Computed values

Gd2 Po1 S2 in P-3m1 by r²SCAN+rVV10 -> me* (DOS) 1.4 mₑ, electron effective density of states (Nc) at 300 K 4.2e+19 cm⁻³, spacing of the two lowest conduction bands in the spin channel of the CBM 0.21 eV, hole effective mass mh* 0.87 mₑ, valence band DOS mass 1.1 mₑ, effective density of states in the valence band at 300 K 2.7e+19 cm⁻³
C13H24N2O in P2/c by r²SCAN+SOC -> energy separation of the spin-split valence bands 0.00 meV, valence-band linear Rashba/Dresselhaus spin-splitting coefficient 0.00 eV Å, spin-splitting energy ΔE (CB) 0.00 meV, conduction-band spin-splitting coefficient α 0.00 eV Å
Ga2 Ru3 Sc2 in C2/m by r2SCAN -> Vzz at the Sc nucleus 2.69 ×10²¹ V/m², electric field gradient asymmetry η at the scandium nucleus 0.71, modulus of the scandium nuclear quadrupole coupling e²Qq/h 14.3 MHz, position of the highest-frequency peak in the scandium NQR spectrum 2.90 MHz, Vzz at the Ga nucleus -3.85 ×10²¹ V/m², electric field gradient asymmetry η at the gallium nucleus 0.10
Cs2ThPuS4 in P2/m by r²SCAN+rVV10 -> ρλ along the worst axis 509 ×10⁻¹⁶ Ω m²
Ca1 La1 Pd5 Sn2 in P4/mmm, 119Sn Mössbauer effect by r2SCAN -> tin isomer shift referenced to SnO2 or CaSnO3 1.69 mm/s, Sn quadrupole splitting -0.69 mm/s, Vzz at the Sn nucleus 8.36 ×10²¹ V/m², electric field gradient asymmetry η at the tin nucleus 0.00
Ca4PdAg in P4/mcc by r2SCAN -> Vzz at the Ca nucleus 2.42 ×10²¹ V/m², electric field gradient asymmetry η at the calcium nucleus 0.72, modulus of the calcium nuclear quadrupole coupling e²Qq/h 2.38 MHz, position of the highest-frequency peak in the calcium NQR spectrum 0.483 MHz, Vzz at the Pd nucleus -6.91 ×10²¹ V/m², electric field gradient asymmetry η at the palladium nucleus 0.00
Al2 Cu1 Fe1 Pt2 Ti2 in P-4m2 by r2SCAN -> Vzz at the Cu nucleus -0.28 ×10²¹ V/m², electric field gradient asymmetry η at the copper nucleus 0.00, modulus of the copper nuclear quadrupole coupling e²Qq/h 1.49 MHz, position of the highest-frequency peak in the copper NQR spectrum 0.747 MHz, Vzz at the Al nucleus -0.49 ×10²¹ V/m², electric field gradient asymmetry η at the aluminum nucleus 0.93
Bi3 La1 Te6 in P21/m by r²SCAN+rVV10 -> G 13.8 GPa, tensile modulus 36.2 GPa, transverse contraction ratio 0.32, theoretical density 7.14 g/cm^3, bulk modulus of elasticity 32.1 GPa, A^U 1.2